Computed values

Formula, Space group, Case, Method, Remark, Result
initially clean Nb(110) after adsorption of 1.1 N atoms per nm², -, "reaction NH3(g) → N(surface) + 3/2 H2(g), A = 0.92 nm² per surface cell", r²SCAN+rVV10, this method missed its lab check, average reaction energy from zero to this coverage -2.20 eV
wurtzite ZnO, -, "vanadium substitutional on Zn, lowest-energy structure taken separately for each charge", DD-r²SCAN, not checked against measurements, "relaxation volume for q = +1, E_F at the VBM 2.8 Å³; relaxation volume (charge state +1, electron reservoir at the CBM) 5.3 Å³; gradient of formation energy against tensile biaxial strain, (001) plane, charge +1, p-type limit (E_F at VBM) -55 meV/%; dE_f/dε (uniaxial stress ∥ [100], tensile ε > 0, q = +1, E_F = E_VBM) -15 meV/%"
SnO2 (P42/mnm) with Br on 1.04% of the O sites (5.7×10²⁰ cm⁻³), -, "periodic array of neutral dopants, at the undoped r2SCAN lattice, site symmetry mm2, no spin-orbit coupling", TASK on r²SCAN geometries, "not checked against measurements; another form is close in energy, and other methods may prefer it", ε_F − ε_c 0.818 eV
the reaction Hf(CH3)* → Hf(CH2)* + H* on Hf/N-terminated HfN(100), -, -, RPBE//rev-vdW-DF2, this method puts whole depositions too far uphill, ΔE_rxn (species adsorbed separately) -0.19 eV
SiHCl3* → SiHCl2* + Cl* over Si-terminated CoSi2(111) in the presence of 3.4 acetylacetonate (acac) per nm², -, "1.49 nm² cell, acac: acetylacetonate", harmonic transition-state theory on r²SCAN+rVV10//rev-vdW-DF2, "the same calculation in rev-vdW-DF2 missed its lab check on clean surfaces' barriers; the layer rearranges into a lower form than its reference; the layer has a lower arrangement that the search missed; the barrier may be too high, as the path starts above the reactants' lowest state; counts from the reactant's rearranged layer; the top may be too high, as its layer is in a higher form than the reactant's; the barrier may be too low, as DFT didn't follow the whole path", decadic logarithm of the forward rate coefficient in s⁻¹ at 200 °C -9.8; decadic logarithm of the forward rate coefficient in s⁻¹ at 300 °C -5.8; decadic logarithm of the forward rate coefficient in s⁻¹ at 400 °C -3.0
otherwise H-terminated 3C-SiC(001)-(2×1) surface, -, "reaction Si2H6(g) → SiH3* + SiH3* (dissociative adsorption) at the two atoms of one dimer (bare Si and bare Si), lateral cell area of 1.52 nm²", r²SCAN+rVV10, -, length of the shorter of the two new Si–Si bonds in the product 2.37 Å; length after reaction of the longer of the two Si-Si bonds formed 2.37 Å
amorphous Ga-Zn-O with Ga:Zn = 1:5, -, "Zn atom (bonded to 4 O; 2.08 Å from the defect) at an O vacancy (charge +2; the missing O was bonded to 4 Zn; nearest metals Zn at 2.1 Å, Zn at 2.6 Å, Zn at 2.7 Å, Zn at 2.8 Å and Zn at 3.4 Å)", r2SCAN, "not checked against measurements; a learned potential made the glass; without the cell's charged background, about 0.2 eV higher per unit of positive charge; with the core hole its sign may differ", "Zn 1s binding energy shift in the initial-state approximation, relative to the Zn mean in the pristine film 0.33 eV; Zn 1s binding energy shift without final-state effects, relative to the same atom in the absence of the defect 0.58 eV"
gaseous CuCp(C2H4), -, name: (cyclopentadienyl)(ethylene)copper, binary-encounter-Bethe (BEB) theory on G0W0 levels//ωB97X-D3(BJ), not checked against measurements, Maxwellian-averaged ionization rate coefficient at an electron temperature of 2 eV 1e-15 m³/s; Maxwellian-averaged ionization rate coefficient at an electron temperature of 3 eV 5.9e-15 m³/s; Maxwellian-averaged ionization rate coefficient at an electron temperature of 5 eV 3.2e-14 m³/s; Maxwellian-averaged ionization rate coefficient at an electron temperature of 10 eV 1.5e-13 m³/s
clean m-ZrO2(-111), -, "C atom (bonded to 3 H and In; C-In 2.16 Å) of intact adsorbed InMe3, at a coverage of 0.75/nm²", r²SCAN on r²SCAN+rVV10 geometries, -, ground-state QTAIM charge of C -0.38 e; atoms-in-molecules (AIM) charge on C with the core vacancy present and its charge counted -1.20 e; Bader electrons gained by the adsorbate upon core-hole creation (overestimates the charge transfer) 0.12
isolated Sb adatom at the A-type step (square microfacet) of Re(0001), -, -, RPBE, -, E(step foot) − E(terrace) -0.993 eV
V_O near the SiO2/relaxed Si0.5Ge0.5(001) interface, -, "site in the amorphous SiO2 film, 3.1 Å off interface 1, CN = 2 (Si)", HSE06, one site in one model; one charge is only metastable; not converged with the cell's size; this method missed its lab check, defect level (+2/0) above E_V of a-SiO2 2.65 eV; depth of the (+2/0) defect level below the conduction band edge of amorphous SiO2 4.82 eV
zinc-blende GaP, F-43m, "N substitutional on P next to an O substitutional on P, charge 0, spin 1/2, about Cs symmetry, nucleus: Ga with 1 N at 2.05 Å and 2 P at 2.43 Å, with the most spin", PBEsol on HSE06 geometries, -, atomic spin population (Voronoi partitioning) 0.349 electrons
amorphous In-Ga oxide (In:Ga = 2:1), -, "O atom (neighbours Ga at 1.80 Å (which has 4 O), Ga at 1.85 Å (4 O), In at 2.24 Å (6 O); 1.92 Å from the defect) at an O vacancy (charge +2; the missing O was bonded to 3 Ga; nearest metals Ga at 2.2 Å, Ga at 2.5 Å, Ga at 2.6 Å, Ga at 2.8 Å and Ga at 3.1 Å)", LAK ΔSCF on r²SCAN geometries, "not checked against measurements; a learned potential made the glass; the structure isn't a minimum in HSE06; without the cell's charged background, about 0.2 eV higher per unit of positive charge", ΔBE(O 1s) relative to the O mean in the defect-free film 0.62 eV
zinc-blende Si0.5Ge0.5, -, "interstitial W atom, ordered alloy, spin-1/2 defect with charge +1, symmetry close to C_3v", PBEsol on HSE06 geometries, sensitive to the k-mesh, combined contribution of all germanium atoms to the net spin magnetisation 0.49 electrons; combined contribution of all silicon atoms to the net spin magnetisation 0.38 electrons; combined contribution of all tungsten atoms to the net spin magnetisation 0.13 electrons
cubic diamond (C), -, "C self-interstitial, net magnetization 1 μB (q = -1), 0 μB (q = -2), metastable geometry for q = -1", HISS, this method missed its lab check, (2-/1-) defect level above the top of the valence band 5.50 eV; (2-/1-) defect level below the bottom of the conduction band 0.52 eV
(101) surface of α-cristobalite SiO2 with 4.9 Q³ silanols/nm², -, "loss peak (mostly the O-H stretch of weakly hydrogen-bonded OH bonded to Si; the lower in wavenumber of 2 such) in the infrared difference spectrum (after less before, reacting groups only, field normal to the surface, 20 cm-1 line width) of the step Al-O-H* + HfCl4 → Al-O-HfCl3* + HCl (earlier: AlMe3 monomer binds at O-H and loses Me as CH4, then H2O replaces the grafted group's Me with OH, releasing CH4 (twice)), A_cell = 1.6 nm²", r²SCAN+rVV10, not checked against measurements; the product may have lower forms, "IR int. loss (normalized per cell, height-matched single line) 16 km/mol"
wurtzite GaN, P63mc, "Os on Ga's site, charge +3, spin 1, about C3v symmetry", r²SCAN on HSE06 geometries, -, combined contribution of all gallium atoms to the net spin magnetisation 0.18 electrons; combined contribution of all nitrogen atoms to the net spin magnetisation 0.78 electrons; combined contribution of all osmium atoms to the net spin magnetisation 1.03 electrons
α-Al2O3, -, "N substitutional on O next to an interstitial Cu atom, charge -1, spin 1/2, about C1 symmetry, nucleus: Cu with 1 N at 1.93 Å, 3 O at 2.01 to 2.29 Å and 2 Al at 2.12 to 2.25 Å, part of the defect, 2.12 Å from the atom with the most spin", HSE06, not checked against measurements; this charge is never the stable one, e²Qq/h for ⁶³Cu 55.1 MHz; asymmetry of the EFG tensor 0.37
gas-phase silylation reaction NiCl2 + SiHCl3 → Ni(SiCl3)Cl + HCl, -, -, PW6B95-D3(BJ)//ωB97X-D3(BJ) (ωB97X-V for some structures), not checked against measurements; the saddle lies below the separated products, enthalpy barrier at 298 K with respect to the free reactants on the singlet potential energy surface 84.7 kJ/mol
the reaction CH3CH2I* → CH3CHI* + H* on Ru(0001) precovered with 0.6 cymene per nm², -, "1.59 nm² cell, cymene: p-cymene", rev-vdW-DF2, "this method missed its lab check on clean surfaces' barriers; only an estimate, as no saddle converged; further bonds break past the saddle; the top lies below the separated reactants or products", "E_a from the adsorbed reactant 0.42 eV; E_a of the reverse step, with the products adsorbed apart as the reference -1.08 eV"
reaction IrCp(CO)2* → Ir(cyclo[CCHCHCHCH])(CO)2* + H* on Ir(100), -, -, harmonic transition-state theory on rev-vdW-DF2, this method missed its lab check on barriers; it probably has a faster way to split, reactive sticking coefficient at 300 °C (log10) 0.0
gas-phase ion-pair formation e⁻ + Hf(vinyl)(NMe2)3 → Hf(NMe2)3⁺ + C2H3⁻ + e⁻, -, -, B2GP-PLYP-D3(BJ)//ωB97X-D3(BJ), not checked against measurements, reaction threshold energy from thermochemistry at 0 K 8.51 eV
reaction RhCl(CO)2* → RhCl(CO)* + CO* on Si-terminated MnP-type RhSi(011) (axes b < a < c) precovered with 7.6 Cl per nm², -, lateral cell area: 1.58 nm², optB88-vdW//rev-vdW-DF2, "the same calculation in rev-vdW-DF2 missed its lab check on clean surfaces' barriers; the layer rearranges into a higher form than its reference, and a lower one may exist; an adsorbed state may be short-lived", E_a from the adsorbed reactant 0.56 eV
the reactant complex of the gas-phase silylation MoBr4 + Si2Cl6 → Mo(SiCl3)Br3 + SiBrCl3, -, triplet, ωB97X-D3(BJ), -, r_Mo–Br (bond cleaved in the reaction) 2.36 Å; MBO of the Mo–Br bond that breaks in the reaction 1.16; length of the Si-Si bond cleaved in the reaction 2.31 Å; Mayer index for the Si–Si bond that undergoes scission 0.90; Mo–Si separation for the bond created by the reaction 4.99 Å; Mayer bond index of the Mo-Si bond that the reaction creates 0.00
zircon-type HfSiO4, -, "F substitutional on O next to a N substitutional on O, lowest-energy structure taken separately for each charge", HSE06, the pair may not be bound; not checked against measurements, "P_min (q = +2, E_F at VBM), lowest principal value of the elastic dipole tensor P_ij (P > 0 for expansion) -0.4 eV; elastic dipole P_mid (intermediate eigenvalue, positive for outward expansion of the crystal), charge +2, E_F = VBM 6.5 eV; most positive principal value of the elastic dipole tensor for charge state +2, Fermi level pinned at the VBM (positive for an expansive defect) 13.0 eV"
solid Tm(C2H12B2N)3(thf) (C2H12B2N has SMILES [BH3-][N+]([BH3-])(C)C), -, 4 formula units per primitive cell of the P21/c molecular crystal, r²SCAN-D4//rev-vdW-DF2, "the same calculation in rev-vdW-DF2 missed its lab check on differences between like compounds; melting and decomposition are ignored; this method overstates metal-organics' vapor pressures, on average over tenfold", log₁₀(P_sat/Pa) at 25 °C -4.6; log₁₀(P_sat/Pa) at 200 °C 3.6; log₁₀(P_sat/Pa) at 250 °C 5.0; log₁₀(P_sat/Pa) at 300 °C 6.1; temperature at which the vapour pressure of the solid reaches 1 Torr 427 K
elementary step NbBr5* → NbBr4* + Br* on the Br-precovered (6.5 per nm²) Si-terminated NbSi2(10-12) surface, -, lateral cell area: 1.53 nm², harmonic transition-state theory on optB88-vdW//rev-vdW-DF2, "the same calculation in rev-vdW-DF2 missed its lab check on clean surfaces' barriers; the surface itself rearranges; the barrier may be far too high, as the top wasn't joined to the reactant; any barrier to entering the layer is left out; no saddle, as the path falls straight to the products; may be too fast, as any rise to the separated fragments isn't counted", "log10(s_r) at 300 °C, with s_r the reactive sticking coefficient without blocking by the layer -2.6"
gaseous Si(OH)(OMe)3, -, name: hydroxytrimethoxysilane, binary-encounter-Bethe (BEB) theory on G0W0 levels//ωB97X-D3(BJ), this method missed its lab check, maximum total EI cross section 18.7 Å²
"Si(111), with one OH on each top Si atom", -, "band of the O-H stretch of OH bonded to Si (5 modes per cell) at the reacting site before the step O-H* + SiMe3(NMe2) → O-SiMe3* + HNMe2, 1.2 nm² cell", PBEsol, "not checked against measurements; an idealized termination; rough, from few k-points", IR intensity per cell summed over both in-plane directions 310 km/mol
amorphous In-Zn oxide (In:Zn = 1:5), -, "Zn atom (bonded to 4 O; 3.70 Å from the defect) at an O vacancy holding one H (charge -1; as H on metal; the missing O was bonded to 2 In and 2 Zn; nearest metals Zn at 1.8 Å, Zn at 2.0 Å, In at 2.3 Å, In at 2.7 Å and Zn at 3.4 Å)", HSE06 on r²SCAN geometries, "such values missed their lab check; a learned potential made the glass; it may ionize in a larger cell; metals trap two of the electrons, and in HSE06 such forms are almost never as stable as charge +1; the sign means little, as η is near 1", ⁶⁷Zn quadrupole coupling C_Q (eQV_zz/h) -21.0 MHz
1/2[1 -1 1](2 3 1) antiphase boundary in CsCl-type ScAl, -, -, PBEsol + Landauer transport, the same calculation in r2SCAN missed its lab check on pure metals' clean boundaries, "specific resistance 3.14 fΩ m²; average reflection probability R 54.6 %; area-normalised Landauer conductance, G/A 0.1735 ×10¹⁵ S/m²"
amorphous InGaZnO4 with a low mass density of 5.53 g cm⁻³, -, "O atom (bonded to 3 In and 1 Ga; 3.10 Å from the defect) at an O vacancy with one H 2.5 Å away (charge -1; as H on metal; the missing O was bonded to 4 In; the metals nearest to the vacant site are In at 1.9 Å, In at 2.0 Å, In at 2.5 Å, In at 2.7 Å and Ga at 3.6 Å)", r2SCAN, "not checked against measurements; a learned potential made the glass; metals trap two of the electrons, and in HSE06 such forms are almost never as stable as charge +1; includes a lasting rearrangement of the glass; without the cell's charged background, about 0.2 eV higher per unit of positive charge; with the core hole its sign may differ", "O 1s binding energy shift in the initial-state approximation, relative to the O mean in the pristine film -0.19 eV; O 1s binding energy shift without final-state effects, relative to the same atom in the absence of the defect -0.03 eV"